Simulation summary

According to transition-state theory on HSE06-D3(BJ)//r2SCAN+rVV10 with a CCSD(T) cluster correction, the reaction SiH4(g) → SiH3* + H* (dissociative adsorption) at the two atoms of one dimer (bare Si and bare Si) on otherwise bromine-covered silicon (001)-(2×1) surface (lateral cell area of 2.36 nm²) (remark: r2SCAN+rVV10 missed its lab check on barriers) has a log10(k/s⁻¹) from the adsorbed state at 800 °C of 10.8 and a log10(k/s⁻¹) from the adsorbed state at 1000 °C of 11.0.
According to transition-state theory on HSE06-D3(BJ)//r2SCAN+rVV10, the reaction PH3(g) → PH2* + H* (dissociative adsorption) at the two atoms of one dimer (bare Ge and bare Ge) on otherwise hydrogen-covered silicon (001)-(2×1) surface (lateral cell area of 2.36 nm²) (remark: r2SCAN+rVV10 missed its lab check on barriers) has a log10(k/s⁻¹) from the adsorbed state at 800 °C of 8.7 and a log10(k/s⁻¹) from the adsorbed state at 1000 °C of 9.3.
According to transition-state theory on RPBE//r2SCAN+rVV10, the reaction O-H* + O-SiH2I* → (O)2SiH2* + HI (later ligand exchange; following O-H* + SiH2I2 → O-SiH2I* + HI; the grafted Si is bonded to one O of the surface) on amorphous SiO2 with an areal OH density of 4.1 groups/nm² (lateral cell area of 1.45 nm²) (remark: r2SCAN+rVV10 missed its lab check on barriers; one patch of a glass that a learned potential made) has a log10 k (k in s⁻¹) at 100 °C of -0.7, a log10 k (k in s⁻¹) at 200 °C of 1.8, a log10 k (k in s⁻¹) at 300 °C of 3.3 and a log10 k (k in s⁻¹) at 400 °C of 4.4.
According to transition-state theory on ωB97M-V//r2SCAN+rVV10, the reaction H* + H* → H2(g) (recombinative desorption) at two neighbouring top atoms (Ga-H and Ga-H) on hydrogen-covered Al0.25Ga0.75N(0001) (fractional H surface coverage 0.75, slab supercell with 1.04 nm² surface area per side) (remark: r2SCAN+rVV10 missed its lab check on barriers; one random arrangement of the alloy) has a log10 k (k in s⁻¹) at 700 °C of -0.2, a log10 k (k in s⁻¹) at 900 °C of 2.3 and a log10 k (k in s⁻¹) at 1100 °C of 4.1.
At the transition-state theory on HSE06-D3(BJ)//r2SCAN+rVV10 level, the reaction SnH4(g) → SnH3* + H* (dissociative adsorption) at the two atoms of one dimer (bare Ge and bare Ge) on otherwise hydrogen-covered germanium (001)-(2×1) surface (lateral cell area of 2.56 nm²) (remark: r2SCAN+rVV10 missed its lab check on barriers) shows a log10(k/s⁻¹) from the adsorbed state at 300 °C of 10.1, a log10(k/s⁻¹) from the adsorbed state at 400 °C of 10.4 and a log10(k/s⁻¹) from the adsorbed state at 500 °C of 10.7.
At the transition-state theory on r2SCAN+rVV10 level, the reaction N-SiH2(NHtBu)* + NH3 → N-SiH2(NH2)* + tBuNH2 (co-reactant's ligand exchange; following N-H* + SiH2(NHtBu)2 → N-SiH2(NHtBu)* + tBuNH2; the grafted Si is bonded to one NH of the surface) on β-Si3N4(0001) with 6.0 NH2 and 6.0 NH per nm² (1.50 nm² cell) (remark: this method missed its lab check on barriers) shows a log10(k/s⁻¹) from the adsorbed state at 300 °C of -0.2 and a log10(k/s⁻¹) from the adsorbed state at 400 °C of 1.5.